Calculations on the O–Mg complex (O$_{\mathrm{C}}$–Mg$_{\mathrm{C}}$) in diamond (carbon) (charge -1, spin 1/2, about Cs symmetry, nucleus: C with 4 C at 1.53 to 1.55 Å, 2.32 Å from the atom with the most spin, mean of 2 alike) with PBEsol on HSE06 geometries yield an A$_{iso}$(¹³C) of 38.3 MHz, an axial component b of the carbon-13 hyperfine tensor (A∥ = a + 2b) of 4.63 MHz and a net spin within the atom's Voronoi cell of 0.040 electrons.